Compound	Space group	System	Method	Remark	Peak thermoelectric power factor per relaxation time at 300 K [×10¹⁰ W/(m K² s)]	Peak thermoelectric power factor per relaxation time at 600 K [×10¹⁰ W/(m K² s)]	Peak thermoelectric power factor per relaxation time at 900 K [×10¹⁰ W/(m K² s)]
Ag2AlF5	Immm	holes	HSE06+SOC	The holes are so heavy that they may hop rather than move in bands, which the calculation assumes	9.1	15	17